Calculations on IrZn<sub>15</sub> in P-6m2, #187 with SOGGA11 yield a density of states within about 0.4 eV of the Fermi level of 0.227 states/eV per atom.